Simulation summary

orthorhombic Pd14AuSb (space group Amm2, #38), 197Au Mössbauer parameters | r²SCAN | ΔEQ(Au): 1.61 mm/s | principal EFG component Vzz at the Au site: 15.0 ×10²¹ V/m² | EFG asymmetry parameter η at the Au site: 0.24
rhombohedral Sc3AuZn8 (space group R3m, #160), 197Au Mössbauer parameters | r²SCAN | ΔEQ(Au): -0.04 mm/s | principal EFG component Vzz at the Au site: -0.41 ×10²¹ V/m² | EFG asymmetry parameter η at the Au site: 0.00
tetragonal Ir2ZnGa2 (space group P4/mbm, #127), 193Ir Mössbauer parameters | r²SCAN | ΔEQ(Ir): -2.39 mm/s | principal EFG component Vzz at the Ir site: -14.6 ×10²¹ V/m² | EFG asymmetry parameter η at the Ir site: 0.62
monoclinic Y3AuGe3 (space group C2/m, #12), 197Au Mössbauer parameters | r²SCAN | ΔEQ(Au): 1.39 mm/s | principal EFG component Vzz at the Au site: 13.1 ×10²¹ V/m² | EFG asymmetry parameter η at the Au site: 0.11
monoclinic Rb3AuClF (space group P2_1/m, #11), 197Au Mössbauer parameters | r²SCAN+rVV10 | ΔEQ(Au): -0.32 mm/s | principal EFG component Vzz at the Au site: -2.79 ×10²¹ V/m² | EFG asymmetry parameter η at the Au site: 0.69
orthorhombic Ag3Au (space group Pmmm, #47), 197Au Mössbauer parameters | r²SCAN | ΔEQ(Au): -0.68 mm/s | principal EFG component Vzz at the Au site: -6.09 ×10²¹ V/m² | EFG asymmetry parameter η at the Au site: 0.61
monoclinic Pd2CuAu2 (space group C2/m, #12), 197Au Mössbauer parameters | r²SCAN | ΔEQ(Au): 0.23 mm/s | principal EFG component Vzz at the Au site: 2.14 ×10²¹ V/m² | EFG asymmetry parameter η at the Au site: 0.05
hexagonal Rb3AuPo (space group P6_3/m, #176), 197Au Mössbauer parameters | r²SCAN+rVV10 | ΔEQ(Au): -5.01 mm/s | principal EFG component Vzz at the Au site: -47.2 ×10²¹ V/m² | EFG asymmetry parameter η at the Au site: 0.00
tetragonal Cu4Au4In (space group I4/m, #87), 197Au Mössbauer parameters | r²SCAN | ΔEQ(Au): -0.55 mm/s | principal EFG component Vzz at the Au site: -4.82 ×10²¹ V/m² | EFG asymmetry parameter η at the Au site: 0.73
Y3Au2Al7 (space group R-3m), 197Au Mössbauer spectrum | r²SCAN | ΔEQ(Au): -1.41 mm/s | principal EFG component Vzz at the Au site: -13.2 ×10²¹ V/m² | EFG asymmetry parameter η at the Au site: 0.00
tetragonal TiCo3Ir2Al2 (space group P-4m2, #115), 193Ir Mössbauer parameters | r²SCAN | ΔEQ(Ir): 0.74 mm/s | principal EFG component Vzz at the Ir site: 4.67 ×10²¹ V/m² | EFG asymmetry parameter η at the Ir site: 0.36
trigonal Au2Ga3 (space group P-3m1, #164), 197Au Mössbauer parameters | r²SCAN | ΔEQ(Au): 1.37 mm/s | principal EFG component Vzz at the Au site: 12.9 ×10²¹ V/m² | EFG asymmetry parameter η at the Au site: 0.00
AuS (space group C2/c), 197Au Mössbauer spectrum | r²SCAN | ΔEQ(Au): -3.71 mm/s | principal EFG component Vzz at the Au site: -31.6 ×10²¹ V/m² | EFG asymmetry parameter η at the Au site: 0.82
HfIr (space group P21/m), 193Ir Mössbauer spectrum | r²SCAN | ΔEQ(Ir): 1.20 mm/s | principal EFG component Vzz at the Ir site: 7.29 ×10²¹ V/m² | EFG asymmetry parameter η at the Ir site: 0.64
Sc2RhIr (space group P4/mmm), 193Ir Mössbauer spectrum | r²SCAN | ΔEQ(Ir): 0.05 mm/s
tetragonal Sc5Mg2Ir2Pd (space group P4/mbm, #127), 193Ir Mössbauer parameters | r²SCAN | ΔEQ(Ir): -3.24 mm/s | principal EFG component Vzz at the Ir site: -19.7 ×10²¹ V/m² | EFG asymmetry parameter η at the Ir site: 0.63
Au4InBi (space group F-43m), 197Au Mössbauer spectrum | r²SCAN | ΔEQ(Au): -2.70 mm/s | principal EFG component Vzz at the Au site: -25.4 ×10²¹ V/m² | EFG asymmetry parameter η at the Au site: 0.00
triclinic SrFe2IrO6(O2) (space group P-1, #2), 193Ir Mössbauer parameters | r²SCAN | ΔEQ(Ir): -2.15 mm/s | principal EFG component Vzz at the Ir site: -13.5 ×10²¹ V/m² | EFG asymmetry parameter η at the Ir site: 0.44
La6IrPt2N (space group P21/c), 193Ir Mössbauer spectrum | r²SCAN | ΔEQ(Ir): 1.17 mm/s | principal EFG component Vzz at the Ir site: 6.96 ×10²¹ V/m² | EFG asymmetry parameter η at the Ir site: 0.76
orthorhombic NiCuAu (space group Cmcm, #63), 197Au Mössbauer parameters | r²SCAN | ΔEQ(Au): 0.54 mm/s | principal EFG component Vzz at the Au site: 5.03 ×10²¹ V/m² | EFG asymmetry parameter η at the Au site: 0.36
FrAuTl2 (space group Cmcm), 197Au Mössbauer spectrum | r²SCAN | ΔEQ(Au): 1.66 mm/s | principal EFG component Vzz at the Au site: 14.6 ×10²¹ V/m² | EFG asymmetry parameter η at the Au site: 0.68
monoclinic Y8IrPd2 (space group C2/m, #12), 193Ir Mössbauer parameters | r²SCAN | ΔEQ(Ir): -1.48 mm/s | principal EFG component Vzz at the Ir site: -9.46 ×10²¹ V/m² | EFG asymmetry parameter η at the Ir site: 0.29
Rh4IrPt5 (space group P-1), 193Ir Mössbauer spectrum | r²SCAN | ΔEQ(Ir): 0.37 mm/s | principal EFG component Vzz at the Ir site: 2.29 ×10²¹ V/m² | EFG asymmetry parameter η at the Ir site: 0.57
monoclinic Mg8Ir2Cu (space group C2/m, #12), 193Ir Mössbauer parameters | r²SCAN | ΔEQ(Ir): -1.51 mm/s | principal EFG component Vzz at the Ir site: -9.43 ×10²¹ V/m² | EFG asymmetry parameter η at the Ir site: 0.47